Task: estimate the DFT (PBE) result for Ba2FeSnO6 (barium iron tin oxide) (P4/mmm, tetragonal).
Answer: largest local magnetic moment (spin contribution) 3.057 μB

Q: What does MACE-MPA-0 (machine-learned potential) give for CoPtSSe (P-6m2, hexagonal) (remark: not the ground state)?
A: The volume is 15.9 Å3/atom.

Task: estimate the DFT-LDA result for Cu2Al2SSe3 (C2, monoclinic).
Answer: E_f -0.70 eV atom⁻¹

Q: What does DFT (PBE) give for Cs2CuF4 (I4/mmm)?
A: The E_f is -2.22 eV atom⁻¹.